Simulation summary

Formula & System & Method & Remark & Core-level C 1s binding energy (from the vacuum level of the adsorbate-free surface, calibrated to one measured line) [eV] \\
\hline
bare m-HfO2(001) surface & C atom (bonded to 3 H and C; one of 2 alike) of intact adsorbed AlMe2(OiPr), at a coverage of 0.95/nm² & r2SCAN ΔSCF on r2SCAN+rVV10 geometries & its lab check passed, but had no case like this; the surface is metastable, as it has a lower form; at best metastable, as a reacted form is lower; a bond of the surface opens & 290.11 \\